First-principles data

ordered CuCl₀.₅Br₀.₅ [P3m1] ((0001) in-plane biaxial strain of +1.6%, no out-of-plane cell relaxation) was studied in DFT (PBE), where its hole effective mass (harmonic mean over directions) equals 0.638 m_e, its strain energy Es equals 2.822 meV per atom and its mean biaxial stress (tension positive) equals 1.433 GPa. Within DFT (PBE), ordered W₀.₇₅Mo₀.₂₅Se₂ [Imm2] (-0.75% (010) biaxial strain) is found to have a hole effective mass (harmonic mean over directions) of 0.873 m_e.